* C₂₂H₃₄Cu₂I₂O₄S₄ in #12: r2SCAN+rVV10 shifted to the HSE06 gap lowest photon energy with direct absorption coefficient α_dir ≥ 1 μm⁻¹ 4.35 eV, theoretical absorption onset energy minus bandgap 0.76 eV, lowest photon energy with direct absorption coefficient α_dir ≥ 10 μm⁻¹ 5.12 eV, α_direct at λ = 589 nm 0.00 per μm, ideal solar cell efficiency for a 0.5 μm thick absorber with direct absorption only 0.1 %
* Nb₆S₈Zn in #147: r²SCAN ⟨V_Bader⟩(Zn) 24.6 Å³, ⟨V_Bader⟩(Nb) 13.2 Å³, ⟨V_Bader⟩(S) 21.0 Å³